r2SCAN run on TaPd (P4/nmm) finished: mean vibrational wavenumber of the Ta sublattice = 133 cm^-1, mean vibrational wavenumber of the Pd sublattice = 142 cm^-1
r2SCAN run on Na2Cu2TeO6 (C2/m) finished: mean vibrational wavenumber of the Na sublattice = 207 cm^-1, mean vibrational wavenumber of the Cu sublattice = 202 cm^-1, mean vibrational wavenumber of the Te sublattice = 248 cm^-1, mean vibrational wavenumber of the O sublattice = 444 cm^-1
r2SCAN run on monoclinic Ca11Fe2N10 (Cm) finished: mean vibrational wavenumber of the Ca sublattice = 212 cm^-1, mean vibrational wavenumber of the Fe sublattice = 312 cm^-1, mean vibrational wavenumber of the N sublattice = 415 cm^-1
r2SCAN run on La3SbO3 (C2/m) finished: mean vibrational wavenumber of the La sublattice = 124 cm^-1, mean vibrational wavenumber of the Sb sublattice = 99 cm^-1, mean vibrational wavenumber of the O sublattice = 319 cm^-1
r2SCAN+rVV10 run on trigonal MgBr2 (P-3m1) finished: mean vibrational wavenumber of the Mg sublattice = 224 cm^-1, mean vibrational wavenumber of the Br sublattice = 112 cm^-1
r2SCAN run on monoclinic MgZn2Se3 (Cc) finished: mean vibrational wavenumber of the Mg sublattice = 254 cm^-1, mean vibrational wavenumber of the Zn sublattice = 143 cm^-1, mean vibrational wavenumber of the Se sublattice = 152 cm^-1
r2SCAN run on Cr3Si-type Mo3Si finished: mean vibrational wavenumber of the Mo sublattice = 205 cm^-1, mean vibrational wavenumber of the Si sublattice = 307 cm^-1
r2SCAN run on Zr6CuBi2 (P-62m) finished: mean vibrational wavenumber of the Zr sublattice = 148 cm^-1, mean vibrational wavenumber of the Cu sublattice = 168 cm^-1, mean vibrational wavenumber of the Bi sublattice = 104 cm^-1